Calculated properties

hexagonal Li₃Ca₂Mg (P6₃/mmc); PBE; formation energy -0.05 eV/atom
Rb3Ni2MnCl9 (P4/mmm); r2SCAN+U+rVV10; formation energy -1.66 eV/atom
Na4PdSe3 (Immm); optB86b-vdW; formation energy -0.85 eV/atom
cubic Sr₂NiRuO₆ (Fm3̄m); r2SCAN+U; formation energy -2.08 eV/atom
orthorhombic Ca₆MgCd₂ (Immm); r2SCAN; formation energy -0.18 eV/atom
monoclinic BiHgAuS₃ (Cc); r2SCAN+rVV10; formation energy -0.19 eV/atom
orthorhombic Li₂MgS₂ (Pmn2₁); HSE06; formation energy -1.49 eV/atom
LiCa6Al (I4/mmm); r2SCAN; formation energy -0.06 eV/atom
trigonal Si(BO₃)Cl (P3̄); r2SCAN+rVV10; formation energy -2.48 eV/atom
triclinic K₂MgMo₂O₈·2H₂O (P1̄); r2SCAN; formation energy -1.99 eV/atom
K4SrAs2 (R-3m); r2SCAN+rVV10; formation energy -0.49 eV/atom
rhombohedral Bi₂TeCl (R3̄m); r2SCAN+rVV10; formation energy -0.52 eV/atom
triclinic Ba₅Al₁₆S₂₉ (P1); HSEsol; formation energy -1.50 eV/atom
Zr₂CSe MAX phase; r2SCAN+rVV10; formation energy -1.42 eV/atom
rhombohedral Gd₂CSe (R3̄m); PBE; formation energy -1.12 eV/atom
rhombohedral GdLuSeS (R3m); r2SCAN; formation energy -2.05 eV/atom
monoclinic PtRh₂O₄ (P2/m); r2SCAN; formation energy -0.68 eV/atom
LuCuZnAs2 (P3m1); r2SCAN; formation energy -0.75 eV/atom
hexagonal ScMgTl (P6₃/mmc); r2SCAN; formation energy -0.28 eV/atom
Ba2TlO (I4/mcm); PBE; formation energy -1.47 eV/atom
rhombohedral LuCu₃S₄ (R3m); r2SCAN; formation energy -0.79 eV/atom
cubic ScRh₂Al (Fm3̄m); r2SCAN; formation energy -1.16 eV/atom
rhombohedral Li₂Tl (R3̄m); r2SCAN; formation energy -0.16 eV/atom
rhombohedral AgBiTe₂ (R3̄m); HSEsol; formation energy -0.19 eV/atom
orthorhombic Y₄BiO₄Cl (Cmmm); r2SCAN+rVV10; formation energy -3.24 eV/atom
HgAl2O4 (I-4); PBE; formation energy -2.15 eV/atom
orthorhombic BeAl₂S₄ (Pnma); r2SCANh; formation energy -1.28 eV/atom
rhombohedral SrMg(CO₃)₂ (R32); r2SCAN; formation energy -2.30 eV/atom
rhombohedral Na₃ScO₂(N₃)₂ (R3̄m); HSE06; formation energy -0.95 eV/atom
tetragonal MgAgSb (P4/nmm); r2SCAN; formation energy -0.17 eV/atom
orthorhombic Cs₂Co₂O₅ (Cccm); r2SCAN+rVV10; formation energy -1.34 eV/atom
monoclinic Hg₂SO₄ (P2/c); PBE; formation energy -0.94 eV/atom; vs experimental value: formation enthalpy -743.1 kJ/mol (monoclinic, 298 K)